Computed values

| Crystal | Symmetry | Method | Result |
|---|---|---|---|
| Be6Fe2O9 | Cm | r2SCAN+U | largest atomic magnetic moment 3.68 μ_B; magnetization 0.00 T; E(lowest non-FM order) − E(FM) -178 meV per magnetic atom |
| perovskite cerium(III) vanadium(III) oxide | Pnma | GGA-PBE | largest atomic magnetic moment 1.58 μ_B; magnetization 0.58 T; spin polarization ratio at the Fermi energy (absolute value) 99 %; E(lowest non-FM order) − E(FM) 0.0 meV per magnetic atom |
| NiCo2Ti | Cmcm | r2SCAN meta-GGA | largest atomic magnetic moment 1.52 μ_B; magnetization 0.56 T; spin polarization ratio at the Fermi energy (absolute value) 62 %; E(lowest non-FM order) − E(FM) 5 meV per magnetic atom |
| Mo4K2O11 | Cc | r2SCAN+U | largest atomic magnetic moment 1.46 μ_B; magnetization 0.22 T |